Calculated properties

crystal, symmetry, system, functional, remark, result
NiCu11Sn4, Pmm2, "neutral Sn-on-Cu antisite (site 2 of 6), 32-atom cell, from the pure elements", AM05, doubtful: it includes the strain energy of another functional's geometry, formation enthalpy 1.21 eV
orthorhombic CsO₄I, "Pnma, orthorhombic", "(001) surface plane, film thickness 21.6 Å", DFT-HSE06, -, average distance from each atom to its closest neighbor 1.989 Å; film thickness t from the outermost nuclear positions 19.78 Å; separation of the closest pair of atoms 1.762 Å
Ir₂In₅, "C2/c, monoclinic", "(001) surface plane, film thickness 11.4 Å", DFT (LDA), doubtful: it includes the strain energy of another functional's geometry, surface energy 1.53 J/m^2
ordered LiIn₀.₅Al₀.₅Se₂, "I4̄2m, tetragonal", -, DFT-HSE06, -, calculated maximum gap around the Fermi energy 2.568 eV; calculated occupied-unoccupied gap 2.568 eV
Ti₄Rh₅Al, "P4/mmm, tetragonal", "(110) surface plane, film thickness 4.1 Å", DFT-r2SCAN, -, average distance from each atom to its closest neighbor 2.551 Å; film thickness t from the outermost nuclear positions 2.148 Å; separation of the closest pair of atoms 2.515 Å
La2PtNi4Sb3, C222, "Cd substituting for Sb (5-fold site), 1 in 9", DFT-PBEsol, -, ΔE_sub 1.83 eV
Cd₃S₂Te, "P3m1, trigonal", "(112̄0) surface plane, film thickness 6.4 Å", PET-OMat-S (machine-learned potential), -, surface energy 0.26 J/m^2
LiLa₂O₃H, "Immm, orthorhombic", "(010) surface plane, film thickness 9.3 Å", BLYP, doubtful: it includes the strain energy of another functional's geometry, surface energy 0.80 J/m^2
BaSrCaTaO6, Cm, -, DFT-PBEsol, -, average DOS within approximately ±0.4 eV of the Fermi level 0.894 states/eV per atom
ordered V₆Zn₀.₅Hg₁.₅N, "I4mm, tetragonal", -, DFT-r2SCAN, -, E_f -0.24 eV atom⁻¹
monoclinic Ga₂S₃, "Cc, monoclinic", "Mn replacing Ga (MnGa) (site 1 of 2), substituted fraction x = 1/24", DFT-PBEsol, -, net spin magnetisation per cell 4 μB; maximum spin magnetic moment on a single atom 3.449 μB
In₃P₂Sb, "Cmc2₁, orthorhombic", -, DFT-PBEsol, -, E_f -0.13 eV atom⁻¹
C14 TaCo₂, "P6₃/mmc, hexagonal", "Sc replacing Ta (ScTa), substituted fraction x = 1/12", DFT-HSE06, -, average DOS within approximately ±0.4 eV of the Fermi level 0.442 states/eV per atom; spin polarisation in the vicinity of the Fermi level 21.08 %; net spin magnetisation per cell 49.73 μB; maximum spin magnetic moment on a single atom 2.176 μB
Sc₃GeTe₂, "Fddd, orthorhombic", "(010) surface plane, film thickness 8.5 Å", DFT (LDA), -, average DOS within approximately ±0.2 eV of the Fermi level 0.419 states/eV per atom
AlIn₂B₃P₃Sb₃, "P31m, trigonal", -, PET-OMAD-S (machine-learned potential), -, bulk modulus K 78 GPa
CsOsNO₃, "Pnma, orthorhombic", "(010) surface plane, film thickness 3.6 Å", HISS+SOC, doubtful: it includes the strain energy of another functional's geometry, surface energy 0.11 J/m^2